{"compound": "Pt diffusion along the (10-11)[1-210] symmetric tilt grain boundary in hcp Ru", "method": "DFT (PBEsol)", "remark": "the same calculation in r2SCAN missed its lab check", "migration barrier of the pair of substitutional Pt and a vacancy on Ru sites (along [1-210]) [eV]": 2.13, "migration barrier of the pair of substitutional Pt and a vacancy on Ru sites (along [10-1-2]) [eV]": 2.75}